MACE-MPA-0 (machine-learned potential) predicts that Cl8CuLi6 [Fm-3m] has a volume of 18.4 Å³ per atom.

DFT-PBE gives a sheet of BiCl3 an ionization potential of 7.84 eV.